First-principles data

- Ca₂PbF₆ in #164: DFT-PBEsol formation enthalpy -3.40 eV atom⁻¹
- Al₉MoNbTaTi₄ in #47: DFT (LDA) formation enthalpy -0.35 eV atom⁻¹
- SnSi₃C₄ in #156: PBE+D3(BJ) (remark: doubtful: it includes the strain energy of another functional's geometry) formation enthalpy 0.08 eV atom⁻¹
- Pd₃W₃Si₂Ge in #174: DFT-PBEsol formation enthalpy -0.14 eV atom⁻¹
- InNaTe₂ in #140: DFT-PBEsol formation enthalpy -0.56 eV atom⁻¹
- NaLiSr6Ir2O12 in R32: SCAN (remark: doubtful: it includes the strain energy of another functional's geometry) formation enthalpy -2.35 eV atom⁻¹
- hexagonal InGaO3 in P63/mmc: MACE-MPA-0+D3(BJ) (machine-learned potential) formation enthalpy -1.96 eV atom⁻¹
- Pb3CdSn2TeSe5 in Cmmm: DFT-PBEsol formation enthalpy -0.44 eV atom⁻¹
- CeLaB₄C₄ in #83: LAK (remark: doubtful: it includes the strain energy of another functional's geometry) formation enthalpy -0.51 eV atom⁻¹
- ScGaO₃ in #148: revPBE (remark: doubtful: it includes the strain energy of another functional's geometry) formation enthalpy -2.47 eV atom⁻¹
- BiS₂ in #12: MACE-MPA-0 (machine-learned potential) formation enthalpy -0.27 eV atom⁻¹
- Zr3Ti3V2C4N4 in P2/m: revTPSS (remark: doubtful: it includes the strain energy of another functional's geometry) formation enthalpy -1.27 eV atom⁻¹
- NbSiC₂ in #160: PET-MAD-S 1.6 (machine-learned potential) formation enthalpy -0.02 eV atom⁻¹
- WMo3SeS5Te2 in Pm: PBE+D3(BJ) formation enthalpy -0.73 eV atom⁻¹
- PdSe₂ in #205: MACE-MPA-0 (machine-learned potential) formation enthalpy -0.28 eV atom⁻¹
- LaPt5 in P6/mmm: PET-OMat-S (machine-learned potential) formation enthalpy -0.79 eV atom⁻¹
- Al3InO6 in R3: DFT-PBE formation enthalpy -2.60 eV atom⁻¹
- Lu₂AlScLa₄O₁₂ in #8: SevenNet-l3i5+D3(BJ) (machine-learned potential) formation enthalpy -3.47 eV atom⁻¹
- SnGeO₄ in #7: MACE-MPA-0 (machine-learned potential) formation enthalpy -1.65 eV atom⁻¹
- Al₂NiCo in #4: DFT-PBEsol formation enthalpy -0.51 eV atom⁻¹
- Cu₂AuAgLa₄Se₈ in #3: BLYP (remark: doubtful: it includes the strain energy of another functional's geometry) formation enthalpy -1.27 eV atom⁻¹
- Zn₂SSe in #156: SevenNet-l3i5 (machine-learned potential) formation enthalpy -0.75 eV atom⁻¹
- AlMnVB₂ in #38: DFT-PBE (remark: doubtful: it includes the strain energy of another functional's geometry) formation enthalpy -0.53 eV atom⁻¹
- Co3IrC in Pm-3m: DFT-PBE formation enthalpy 0.27 eV atom⁻¹